| Compound | Symmetry | System | Functional | Remark | Result |
|---|---|---|---|---|---|
| BaBiFMg | P4/nmm, tetragonal | - | TASK | doubtful | hole effective mass (harmonic mean over directions) 0.495 mₑ |
| Hf3N4V | Pmmm, orthorhombic | at the lattice parameters of Hf3TiN4 | r²SCAN | - | magnetic moment 0.27 μB per atom |
| L21 AlCu2Ti | - | - | GGA-PBEsol | - | density of states within about 0.2 eV of the Fermi energy 0.422 states/eV per atom; mean Fermi speed 4.985 10⁵ m/s |
| C3PbSi3Sn | Pm, monoclinic | under biaxial strain of +2% in the (001) plane | HSE | - | calculated band gap 0.00 eV |